Calculated properties

With r2SCAN+rVV10, we obtain for I4/mcm Ba3SiO5(112) on Pn-3m Cu2O(110) a smallest cross-interface atomic separation of 1.79 Å.

Calculations on the sodium chloride (110)/tetragonal lead titanate (100) heterojunction with r2SCAN+rVV10 with HSE06 band edges yield a barrier height for holes going from the film to the substrate of -0.640 eV and a barrier height for electrons going from the substrate to the film of 3.19 eV.

Calculations on potassium tantalate (110)/potassium niobate (010) with r2SCAN+rVV10 yield an interfacial work of separation of 2.67 J/m2, a smallest cross-interface atomic separation of 2.07 Å and an interfacial dipole energy of 0.152 eV.

Calculations on a vertical MgPSe3/bismuth tellurochloride heterostructure of monolayers with HSE06 with r2SCAN's spin-orbit shift yield a calculated Eg(bottom layer) of 1.54 eV and a calculated Eg(top layer) of 3.04 eV.

With r2SCAN+rVV10 with HSE06 band edges, we obtain for the molybdenum diselenide (0001)/Bi2Te2S(0001) heterojunction a barrier height for holes going from the film to the substrate of 0.0955 eV and a barrier height for electrons going from the substrate to the film of 1.26 eV.

Calculations on the InGaAs (In fraction 0.3125)–InGaP (In fraction 0.6875) heterointerface, coherently strained to (001)-oriented In0.25Ga0.75As with HSE06 + SOC yield a barrier height for electrons going from the first layer to the second layer of 0.322 eV, a barrier height for holes going from the first layer to the second layer of 0.471 eV, a calculated Eg(first layer) of 0.809 eV and a calculated Eg(second layer) of 1.60 eV.

With r2SCAN+rVV10 with HSE06 band edges, we obtain for the sodium chloride (100)/lanthanum nitride (100) heterojunction a barrier height for holes going from the film to the substrate of -3.70 eV and a barrier height for electrons going from the substrate to the film of 2.35 eV.

With r2SCAN+rVV10 with HSE06 band edges, we obtain for P-3m1 MgI2(0001) on P3121 Te(10-10) a barrier height for holes going from the film to the substrate of -2.03 eV and a barrier height for electrons going from the substrate to the film of 1.69 eV.

Calculations on Zn8TeSe2S5 (I-4) with DD-r2SCANH with spin-orbit coupling yield a calculated bandgap energy of 3.08 eV.

With r2SCAN+rVV10, we obtain for scandium trialuminide (100)/cubic zinc sulfide (110) (remark: this method failed a lab check: work of separation) an interfacial work of separation of 1.18 J/m2.

Calculations on SiGe(001) covered by erbium with r2SCAN with HSE06 band edges (remark: 4f levels left out) yield an n-type Schottky barrier height of 0.249 eV and a p-type Schottky barrier height of 0.786 eV.

With r2SCAN+rVV10 with HSE06 band edges, we obtain for Fe(110) on MgF2(101) (rutile structure) an n-type Schottky barrier height of 3.16 eV.

Calculations on SrMg2Bi2(10-11)/hexagonal silicon nitride (10-10) with r2SCAN+rVV10 yield an interfacial work of separation of 1.62 J/m2, a smallest cross-interface atomic separation of 2.01 Å and an interfacial dipole energy of -1.12 eV.

With r2SCAN+rVV10 with HSE06 band edges, we obtain for the barium stannate (100)/sodium bromide (100) heterojunction a barrier height for holes going from the film to the substrate of -0.962 eV and a barrier height for electrons going from the substrate to the film of -3.72 eV.

With r2SCAN+rVV10, we obtain for lithium hydroxide (001)/Sr4As2O(001) an interfacial work of separation of 0.828 J/m2, a smallest cross-interface atomic separation of 2.34 Å and an interfacial dipole energy of -1.86 eV.

Calculations on HfSiS(001)/lithium chloride (100) with r2SCAN+rVV10 yield a smallest cross-interface atomic separation of 2.49 Å and an interfacial dipole energy of 0.679 eV.